Calculated properties

InGa₃As₂Sb₂ (P3m1)
functional: GGA-PBEsol
remark: doubtful: it includes the strain energy of another functional's geometry
alloy formation enthalpy from the P3m1 parent compounds Ga₂AsSb and In₂AsSb: 35.49 meV per atom

Zn₃SSe₂ (P6₃mc), (101̄0) facet, 6.9 Å thick film
functional: RPBE+U
electron affinity χ: 3.57 eV